- reduced-density amorphous InGaZnO₄ (ρ = 4.75 g cm⁻³), Zn atom (bonded to 4 O; 3.72 Å from the defect) at an O vacancy (charge 0; the missing O was bonded to 1 In, 1 Ga and 1 Zn; nearest metals In at 1.7 Å, Ga at 1.7 Å, Zn at 2.4 Å, Ga at 3.0 Å and Zn at 3.7 Å): r²SCAN (remark: not checked against measurements; a learned potential made the glass; with the core hole its sign may differ) initial-state Zn 1s core-level binding energy shift relative to the Zn average in the defect-free film 0.06 eV, Zn 1s binding energy shift in the initial-state approximation, relative to the same atom without the defect -0.01 eV